DFT results

Calculations on the reaction Sn-O-H* + TiCl4 → Sn-O-TiCl3* + HCl (next cycle's ligand exchange; following O-H* + SnCl4 → O-SnCl3* + HCl and then O-SnCl3* + H2O → O-SnCl2(OH)* + HCl and then O-SnCl2(OH)* + H2O → O-SnCl(OH)2* + HCl and then O-SnCl(OH)2* + H2O → O-Sn(OH)3* + HCl; the grafted Sn is bonded to one O and one OH of the surface) on α-cristobalite SiO2(101) with a single-silanol surface concentration of 4.9 × 10¹⁴ cm⁻² (in-plane supercell area of 1.63 nm²) with HSE06-D3(BJ)//r²SCAN+rVV10 (remark: r2SCAN+rVV10 missed its lab check on barriers; a lower path may exist; the starting surface has a lower form) yield an activation barrier (from the adsorbed state) of 0.56 eV, a transition-state energy (relative to the separated reactants) of -0.55 eV, a reverse barrier (from the adsorbed products) of 0.22 eV and an overall barrier (largest rise from any state to a later one, desorption included) of 0.77 eV.